According to DFT (r2SCAN), ThPbI$_{5}$Br in Cc has a volume of 45 Å3/atom. According to DFT-PBEsol, ramsdellite titania has a computed widest band gap in the vicinity of the Fermi level of 2.566 eV and a computed ε(lowest unoccupied) − ε(highest occupied) of 2.566 eV. In the lab, TiO2 (phase not stated) shows a band gap of 3.2 eV (bulk). According to DFT (LDA), a cobalt dopant on a copper site (Co$_\text{Cu}$) in Cu$_{3}$AsS$_{4}$ in P-43m (on 1 of 12 sublattice sites) has a density of states within about 0.4 eV of the Fermi energy of 0.442 states/eV per atom, a spin polarization around the Fermi energy of -3.10 % and a largest single-site spin moment (m$_{max}$) of 0.908 Bohr magnetons. At the DFT-PBEsol level, the (101) surface of WNi4 in I4/m (9.0 Å film) shows a specific surface energy of 3.2 J/m2. According to DFT (r2SCAN), a platinum dopant on a scandium site (Pt$_\text{Sc}$) in discandium carbide (Sc$_{2}$C) in P-3m1 (on 1 of 18 sublattice sites) has a length of lattice vector a of 3.304 Å, a c lattice constant of 5.598 Å, an average bond length at the dopant site (3 nearest neighbors) of 2.235 Å and a change in average atomic volume of -2.233 %. At the r²SCAN+rVV10 level, a cadmium dopant on a thallium site (Cd$_\text{Tl}$) in TlHgAsS$_{3}$ in Cmce (25% Cd substitution) (remark: doubtful) shows a net spin magnetisation per cell of 0.111 Bohr magnetons and a largest single-site spin moment (m$_{max}$) of 0.037 Bohr magnetons. At the MACE-MPA-0 (machine-learned potential) level, RhPt$_{3}$ in Fmmm shows a volume of 15 Å3/atom. According to PBEsol+SOC, the (100) face of WCo$_{2}$Ni in I-4m2 (3.5 Å thin film) (remark: doubtful: it includes the strain energy of another functional's geometry) has a specific surface energy of 3.5 J/m2.